DFT results

Formula & Space group & Functional & Elastic constant (C11) [GPa] & Elastic constant (C12) [GPa] & Elastic constant (C13) [GPa] & Elastic constant (C22) [GPa] & Elastic constant (C23) [GPa] & Elastic constant (C33) [GPa] \\
\hline
monoclinic Y2Te & C2/m & r2SCAN+rVV10 & 88.7 & 43.6 & 50.6 & 111 & 25.5 & 84.4 \\
monoclinic Zn2MnSe3 & Cc & r2SCAN & 98.5 & 46.1 & 38.5 & 98.6 & 38.6 & 102 \\